Computed values

- Sn0.952Cr0.048Se2 (P-3m1), random solid solution: r2SCAN+rVV10 formation enthalpy -0.45 eV atom⁻¹
- Gd0.25Sc0.75AlO3 (Pnma), random solid solution: r²SCAN formation enthalpy -3.55 eV atom⁻¹
- Pd2Si0.476As0.524 (P-62m), random solid solution: r²SCAN formation enthalpy -0.52 eV atom⁻¹
- double perovskite La2MgGeO6: r²SCAN formation enthalpy -3.12 eV atom⁻¹
- tetragonal ordered Al2CSe0.5S0.5 (I-4): r²SCAN formation enthalpy -0.64 eV atom⁻¹
- LaCu0.5Al0.5O3 (R-3c), random solid solution: r²SCAN formation enthalpy -2.92 eV atom⁻¹
- monoclinic NaAsBr4 (C2/c): r2SCAN+rVV10 formation enthalpy -0.88 eV atom⁻¹
- Ti0.25Mg0.75B2 (P6/mmm), random solid solution: r²SCAN formation enthalpy -0.38 eV atom⁻¹
- Ca0.75Sr0.25SiO3 (P-1), random solid solution: r²SCAN formation enthalpy -3.26 eV atom⁻¹
- cubic BaIrP (P2_13): r²SCAN formation enthalpy -1.09 eV atom⁻¹
- InNbO4 (P2/c): r²SCAN formation enthalpy -2.51 eV atom⁻¹
- MAX-phase Ta2GaC: r²SCAN formation enthalpy -0.58 eV atom⁻¹
- monoclinic Pb2HgO2I2 (C2/m): r2SCAN+rVV10 formation enthalpy -0.91 eV atom⁻¹
- Sb0.75Bi0.25 (R-3m), random solid solution: r2SCAN+rVV10 formation enthalpy 0.00 eV atom⁻¹
- Ni2Hf0.5Ta0.5Al (Fm-3m), random solid solution: r²SCAN formation enthalpy -0.56 eV atom⁻¹
- orthorhombic BaSn2O3 (Pca2_1): r2SCAN+rVV10 formation enthalpy -1.99 eV atom⁻¹
- orthorhombic YPd (Cmcm): r²SCAN formation enthalpy -0.92 eV atom⁻¹; vs observed: YPd (phase not stated): formation enthalpy = -190 kJ/mol (298 K, high temperature calorimetry)
- triclinic ordered Hf0.875Ti0.125O2 (P1): r²SCAN formation enthalpy -3.70 eV atom⁻¹
- YTi0.375V0.625O3 (Pnma), random solid solution: r2SCAN+U formation enthalpy -3.41 eV atom⁻¹
- orthorhombic La2NiCuGe4 (Amm2): r²SCAN formation enthalpy -0.75 eV atom⁻¹
- trigonal EuCd2P2 (P-3m1): r²SCAN formation enthalpy -0.76 eV atom⁻¹
- Mg0.25Mn0.75Se (P63mc), random alloy: r2SCAN+rVV10 formation enthalpy -1.03 eV atom⁻¹
- SrRe2O8 (P-3m1): r2SCAN+rVV10 formation enthalpy -2.17 eV atom⁻¹
- monoclinic Ba4PtP (P2/m): r2SCAN+rVV10 formation enthalpy -0.81 eV atom⁻¹
- Fe0.746Pt0.254 (Fm-3m), random solid solution: r²SCAN (remark: The cell didn't keep the structure that is given, since it was strained by 25%, so its values are those of a distorted form) formation enthalpy -0.16 eV atom⁻¹
- In0.938Rh0.062N (P6_3mc), random solid solution: r²SCAN formation enthalpy 0.00 eV atom⁻¹
- tetragonal LuNiBC (P4/nmm): r²SCAN formation enthalpy -0.64 eV atom⁻¹
- tetragonal K3Cu2F7 (I4/mmm): r²SCAN formation enthalpy -2.47 eV atom⁻¹
- SrCaSiO4 (P2_1/c), random solid solution: r²SCAN formation enthalpy -3.29 eV atom⁻¹
- YTi0.25Mn0.75O3 (Pnma), random solid solution: r2SCAN+U formation enthalpy -3.22 eV atom⁻¹
- Pt0.762W0.238Se2 (P-3m1), random solid solution: r2SCAN+rVV10 formation enthalpy -0.40 eV atom⁻¹
- Ti2.5Zr2.5Ge3 (P6_3/mcm), random solid solution: r²SCAN formation enthalpy -0.77 eV atom⁻¹